Within MACE-MPA-0+D3(BJ) (machine-learned potential), BaSr2Zr3O9 (space group No. 164) (on the lattice of BaSr2Ti3O9) is found to have a wavenumber of the lowest-lying optical phonon at the Brillouin zone centre (negative if imaginary) of -243.6 cm-1. HfGa (space group No. 187) was studied in MACE-MPA-0 (machine-learned potential), where its wavenumber of the lowest-lying optical phonon at the Brillouin zone centre (negative if imaginary) equals 79.80 cm-1. Within GGA-PBEsol, hcp elemental magnesium (space group No. 194) (+1.5% biaxial strain in the (10-10) plane) is found to have a wavenumber of the lowest-lying optical phonon at the Brillouin zone centre (negative if imaginary) of 121.9 cm-1. Hg3SSe2 (space group No. 119) was studied in r²SCAN, where its wavenumber of the lowest-lying optical phonon at the Brillouin zone centre (negative if imaginary) equals 11.69 cm-1. Within PET-OMat-S (machine-learned potential), CuGaSSe (space group No. 9) (+1.5% biaxial strain in the (001) plane, other dimensions held) is found to have a wavenumber of the lowest-lying optical phonon at the Brillouin zone centre (negative if imaginary) of 67.72 cm-1. Within MACE-MPA-0 (machine-learned potential), LiSbSe2 (space group No. 156) is found to have a wavenumber of the lowest-lying optical phonon at the Brillouin zone centre (negative if imaginary) of 56.98 cm-1. Within GGA-PBE, wurtzite indium monoantimonide is found to have a wavenumber of the lowest-lying optical phonon at the Brillouin zone centre (negative if imaginary) of 29.63 cm-1. Within LDA, ordered Nb0.5Ta0.5Si (space group No. 47) is found to have a wavenumber of the lowest-lying optical phonon at the Brillouin zone centre (negative if imaginary) of -88.70 cm-1. Within AM05, hcp elemental cadmium (-1% biaxial strain in the (0001) plane) is found to have a wavenumber of the lowest-lying optical phonon at the Brillouin zone centre (negative if imaginary) of 50.72 cm-1. An atomically thin sheet of ordered WSe1.5S0.5 was studied in GFN1-xTB (tight binding), where its wavenumber of the lowest-lying optical phonon at the Brillouin zone centre (negative if imaginary) equals 90.92 cm-1. SrCaZrRuO6 (space group No. 47) was studied in SevenNet-0 (machine-learned potential), where its wavenumber of the lowest-lying optical phonon at the Brillouin zone centre (negative if imaginary) equals -188.6 cm-1. Within GGA-PBEsol, HfGeO4 (space group P-421m) is found to have a wavenumber of the lowest-lying optical phonon at the Brillouin zone centre (negative if imaginary) of 89.58 cm-1. Within PET-OMat-S (machine-learned potential), TiZr2MoB8 (space group No. 47) is found to have a wavenumber of the lowest-lying optical phonon at the Brillouin zone centre (negative if imaginary) of 175.0 cm-1. Within MACE-MPA-0 (machine-learned potential), BaPbNb2O6 (space group Fm-3m) is found to have a wavenumber of the lowest-lying optical phonon at the Brillouin zone centre (negative if imaginary) of 21.27 cm-1. Within SevenNet-l3i5 (machine-learned potential), CdZnO2 (space group P3m1) (-2% uniaxial strain along [0001]) is found to have a wavenumber of the lowest-lying optical phonon at the Brillouin zone centre (negative if imaginary) of 37.77 cm-1. CsRbBr2 (space group P-3m1) was studied in MACE-MPA-0 (machine-learned potential), where its wavenumber of the lowest-lying optical phonon at the Brillouin zone centre (negative if imaginary) equals 41.79 cm-1.